CsCoPuSe3 (Cmcm, no. 63)
functional: r2SCAN+rVV10
magnitude of C_Q(Co): 15.5 MHz
highest Co NQR frequency: 3.10 MHz

Sc3Ni2CuAl3 (P-62m, no. 189)
functional: r2SCAN
magnitude of C_Q(Ni): 28.7 MHz
highest Ni NQR frequency: 14.3 MHz
electric field gradient V_zz at Cu: 4.02 ×10²¹ V/m²
EFG asymmetry parameter η at the Cu site: 0.00
magnitude of C_Q(Cu): 21.4 MHz
highest Cu NQR frequency: 10.7 MHz

Cs6PaO6 (R-3, no. 148)
functional: r2SCAN+rVV10
magnitude of C_Q(O): 1.94 MHz
highest O NQR frequency: 0.577 MHz

Sc8P3Te3S (R-3m)
functional: r2SCAN
magnitude of C_Q(S): 1.11 MHz
highest S NQR frequency: 0.553 MHz

Ti3IrAl2C (Fd-3m)
functional: r2SCAN
magnitude of C_Q(Al): 2.13 MHz
highest Al NQR frequency: 0.639 MHz
electric field gradient V_zz at C: -0.28 ×10²¹ V/m²
EFG asymmetry parameter η at the C site: 0.00

BaCaAsF (P4/nmm, no. 129)
functional: r2SCAN+rVV10
magnitude of C_Q(Ca): 0.014 MHz
highest Ca NQR frequency: 0.003 MHz
electric field gradient V_zz at As: 3.26 ×10²¹ V/m²
EFG asymmetry parameter η at the As site: 0.00
magnitude of C_Q(As): 24.5 MHz
highest As NQR frequency: 12.3 MHz

RbLaCdSe3 (Cmcm, no. 63)
functional: r2SCAN+rVV10
magnitude of C_Q(La): 28.2 MHz
highest La NQR frequency: 5.71 MHz
electric field gradient V_zz at Cd: -7.57 ×10²¹ V/m²
EFG asymmetry parameter η at the Cd site: 0.06

La5As4N (I4, no. 79)
functional: r2SCAN+rVV10
magnitude of C_Q(N): 0.631 MHz
highest N NQR frequency: 0.473 MHz

RbMgPuTe3 (P2_1/m, no. 11)
functional: r2SCAN+rVV10
magnitude of C_Q(Mg): 3.06 MHz
highest Mg NQR frequency: 0.827 MHz

CdI2-type VCl2 (P-3m1)
functional: r2SCAN+U+rVV10
magnitude of C_Q(Cl): 4.03 MHz
highest Cl NQR frequency: 2.04 MHz

LaScCu3 (Cmcm, no. 63)
functional: r2SCAN
magnitude of C_Q(Sc): 6.99 MHz
highest Sc NQR frequency: 1.49 MHz

ordered Ba0.5Sr0.5SeO3 (R-3, no. 148)
functional: r2SCAN
magnitude of C_Q(O): 8.33 MHz
highest O NQR frequency: 2.49 MHz

C12H14I2N2Zn (C2/c, no. 15)
functional: r2SCAN+rVV10
magnitude of C_Q(Zn): 8.03 MHz
highest Zn NQR frequency: 2.38 MHz
electric field gradient V_zz at I: 33.9 ×10²¹ V/m²
EFG asymmetry parameter η at the I site: 0.27
magnitude of C_Q(I): 564 MHz
highest I NQR frequency: 167 MHz

K3ErSb2O6 (P-3m1, no. 164)
functional: r2SCAN
magnitude of C_Q(O): 4.70 MHz
highest O NQR frequency: 1.40 MHz

Mo2Cr (P-3m1, no. 164)
functional: r2SCAN
magnitude of C_Q(Cr): 0.793 MHz
highest Cr NQR frequency: 0.396 MHz

C9H7NO (P2_1/c, no. 14)
functional: r2SCAN+rVV10
magnitude of C_Q(N): 2.96 MHz
highest N NQR frequency: 2.53 MHz

La2Ga (Immm)
functional: r2SCAN
magnitude of C_Q(Ga): 22.3 MHz
highest Ga NQR frequency: 12.0 MHz

AgMnSbCl6 (P-31c, no. 163)
functional: r2SCAN+U+rVV10
magnitude of C_Q(Cl): 20.8 MHz
highest Cl NQR frequency: 11.2 MHz

Zr2CoNi (P21/m)
functional: r2SCAN
magnitude of C_Q(Ni): 14.7 MHz
highest Ni NQR frequency: 7.49 MHz

CaCu2In3 (Cmcm)
functional: r2SCAN
magnitude of C_Q(Cu): 8.20 MHz
highest Cu NQR frequency: 4.23 MHz

ordered Sr0.5Ca0.5MnO3 (I-42m, no. 121)
functional: r2SCAN+U
magnitude of C_Q(Ca): 2.06 MHz
highest Ca NQR frequency: 0.441 MHz
electric field gradient V_zz at Mn: 1.06 ×10²¹ V/m²
EFG asymmetry parameter η at the Mn site: 0.00
magnitude of C_Q(Mn): 8.49 MHz
highest Mn NQR frequency: 2.55 MHz

NbPt9Ga2 (P4/mmm, no. 123)
functional: r2SCAN
magnitude of C_Q(Ga): 2.08 MHz
highest Ga NQR frequency: 1.04 MHz

KBaYSi2O7 (P2_1/c, no. 14)
functional: r2SCAN
magnitude of C_Q(Ba): 41.9 MHz
highest Ba NQR frequency: 21.4 MHz
electric field gradient V_zz at Y: -2.14 ×10²¹ V/m²
EFG asymmetry parameter η at the Y site: 0.57

Rb2CuAuF6 (I4/mmm, no. 139)
functional: r2SCAN
magnitude of C_Q(Cu): 80.1 MHz
highest Cu NQR frequency: 40.5 MHz

Pd7Ge2Bi (I4/mmm, no. 139)
functional: r2SCAN
magnitude of C_Q(Bi): 40.4 MHz
highest Bi NQR frequency: 6.73 MHz

TiNiH3 (Cmcm, no. 63)
functional: r2SCAN
magnitude of C_Q(Ni): 7.44 MHz
highest Ni NQR frequency: 3.72 MHz

Mg2PtCu3 (R-3m, no. 166)
functional: r2SCAN
magnitude of C_Q(Cu): 43.6 MHz
highest Cu NQR frequency: 22.0 MHz

LaSc2Pt4Al (R-3m, no. 166)
functional: r2SCAN
magnitude of C_Q(Sc): 21.4 MHz
highest Sc NQR frequency: 4.59 MHz
electric field gradient V_zz at Al: -0.11 ×10²¹ V/m²
EFG asymmetry parameter η at the Al site: 0.00
magnitude of C_Q(Al): 0.395 MHz
highest Al NQR frequency: 0.118 MHz

La2MgGa (Cmcm, no. 63)
functional: r2SCAN
magnitude of C_Q(Mg): 2.79 MHz
highest Mg NQR frequency: 0.834 MHz
electric field gradient V_zz at Ga: 3.58 ×10²¹ V/m²
EFG asymmetry parameter η at the Ga site: 0.41
magnitude of C_Q(Ga): 14.8 MHz
highest Ga NQR frequency: 7.59 MHz

YRhSbO (P4/nmm, no. 129)
functional: r2SCAN
magnitude of C_Q(Sb): 123 MHz
highest Sb NQR frequency: 37.0 MHz
electric field gradient V_zz at O: 0.21 ×10²¹ V/m²
EFG asymmetry parameter η at the O site: 0.00
magnitude of C_Q(O): 0.131 MHz
highest O NQR frequency: 0.039 MHz

CsCaRhF6 (Imma, no. 74)
functional: r2SCAN
magnitude of C_Q(Ca): 2.27 MHz
highest Ca NQR frequency: 0.442 MHz
electric field gradient V_zz at Rh: 7.13 ×10²¹ V/m²
EFG asymmetry parameter η at the Rh site: 0.15

C13H9BrOS (P2_1, no. 4)
functional: r2SCAN+rVV10
magnitude of C_Q(S): 26.0 MHz
highest S NQR frequency: 13.2 MHz
electric field gradient V_zz at Br: 72.2 ×10²¹ V/m²
EFG asymmetry parameter η at the Br site: 0.12
magnitude of C_Q(Br): 539 MHz
highest Br NQR frequency: 270 MHz